Calculated properties

Within PBEsol, a film, in (010) orientation, of Ni5Al intermetallic (≈11-Å-thick layer, film plane {110} in the underlying cubic frame, outermost Ni exchanged for Pt) is found to have a mean nearest-neighbour distance of 2.437 Å, a thickness between the outermost atoms of 10.30 Å and a distance from a substituted site to the nearest host atom in the film of 2.496 Å.